Computed values

We ran ωB97X-D3(BJ) on the precursor complex in the gas-phase ligand metathesis of PtF6 with SiH2Cl2 giving PtHF5 and SiHCl2F (S = 1) and found that its Si–F separation for the bond created by the reaction is 3.14 Å and its MBO(Si–F) for the bond formed during the reaction is 0.00. When the transition state of the gas-phase ligand exchange SiHF3 + AlH3 → SiH2F2 + AlH2F (singlet path) is calculated with ωB97X-D3(BJ), the breaking silicon–fluorine bond distance is 1.81 Å, the Mayer bond order of the breaking Si–F bond is 0.61, the breaking aluminum–hydrogen bond distance is 1.70 Å, the Mayer bond order of the breaking Al–H bond is 0.48, the Si-H distance (forming bond) is 1.68 Å and the Mayer bond order between the bond-forming Si and H atoms is 0.49.